Computed values

wurtzite aluminum nitride (space group P63mc), Li_Al-v_N, charge +2, spin 1/2, about Cs symmetry, nucleus: N with 3 Al at 1.82 to 1.85 Å and 1 Li at 1.86 Å, 3.31 Å from the atom with the most spin, mean of 2 alike; r2SCAN on HSE06 geometries (remark: in a test radical the isotropic part was over 25% off the all-electron value); isotropic ¹⁴N hyperfine coupling a 5.64 MHz; axial ¹⁴N hyperfine coupling b (A∥ = a + 2b) 3.77 MHz
wurtzite GaN (space group P63mc), S on N's site next to a vacancy of Ga, charge 0, spin 1, about C1 symmetry, nucleus: N with 3 Ga at 1.93 to 1.94 Å, with the most spin, mean of 2 alike; PBEsol on HSE06 geometries; isotropic ¹⁴N hyperfine coupling a 12.1 MHz; axial ¹⁴N hyperfine coupling b (A∥ = a + 2b) 14.9 MHz; quadrupole coupling eQVzz/h of ¹⁴N 2.50 MHz; net spin on the atom (in its Voronoi cell) 0.656 electrons
zinc-blende boron nitride, C_B-C_B, charge -1, spin 1/2, about C1 symmetry, nucleus: N with 3 B at 1.47 to 1.49 Å, 1.95 Å from the atom with the most spin; r2SCAN on HSE06 geometries (remark: this charge is never the stable one; in a test radical the isotropic part was over 25% off the all-electron value); isotropic ¹⁴N hyperfine coupling a 83.5 MHz; axial ¹⁴N hyperfine coupling b (A∥ = a + 2b) 15.2 MHz